formula & case & functional & remark & oxygen-17 quadrupolar coupling C_Q [MHz] & asymmetry parameter η of the electric field gradient tensor \\
\hline
a-InGaZnO₄ & O atom (bonded to 3 In and 1 Ga; 3.86 Å from the defect) at interstitial H (charge +1; as a hydroxyl; nearest metals Ga at 2.5 Å, In at 2.7 Å, In at 2.8 Å, Ga at 3.1 Å and In at 3.1 Å) & r²SCAN & such values missed their lab check; a learned potential made the glass & 1.79 & 0.40 \\